When cubic perovskite MgCsF₃ is calculated with LAK, the formation enthalpy is -3.6 eV/atom.
We ran vdW-DF2 on Ag₄ScMg₃ (No. 229) (remark: doubtful: it includes the strain energy of another functional's geometry) and found that its formation enthalpy is -0.2 eV/atom.
When InYN₂ (No. 44) is calculated with GGA-PBE, the formation enthalpy is -0.7 eV/atom.
When InTe (No. 160) is calculated with LDA (remark: doubtful: it includes the strain energy of another functional's geometry), the formation enthalpy is -0.3 eV/atom. When InTe (I4/mcm) is measured, the formation enthalpy is -17.2 kcal/mol, or -0.373 eV/atom (298 K).
When CdBi₂S₄ (No. 122) is calculated with PET-OMAD-S (machine-learned potential), the formation enthalpy is -0.4 eV/atom.
We ran GGA-PBE on GaNaP₂S₇ (No. 5) and found that its formation enthalpy is -0.4 eV/atom.
We ran LDA on Sn₄Na₉ (No. 63) (remark: doubtful: it includes the strain energy of another functional's geometry) and found that its formation enthalpy is -0.2 eV/atom.
We ran GGA-PBE on SnSi3Ge4 (P-43m) and found that its formation enthalpy is 0.1 eV/atom.
When NbWS₂Te₂ (No. 187) is calculated with GGA-PBE (remark: doubtful: it includes the strain energy of another functional's geometry), the formation enthalpy is -0.5 eV/atom.
We ran PBE+D3(BJ) on AuAgS (No. 70) and found that its formation enthalpy is 0.0 eV/atom.
When YGaN₂ (No. 8) is calculated with PET-MAD-S 1.6 (machine-learned potential), the formation enthalpy is -1.1 eV/atom.
When Cd₂AsI (No. 156) is calculated with AM05, the formation enthalpy is -0.2 eV/atom.